formula  space group  method  theoretical density [g/cm3]  E_hull (compound itself excluded from the hull) [meV atom⁻¹]  cohesive energy [eV per atom]  D(EF) [per eV per atom]
antiperovskite Mn3CuN  Pm-3m  r2SCAN meta-GGA  6.60  25  3.99  0.29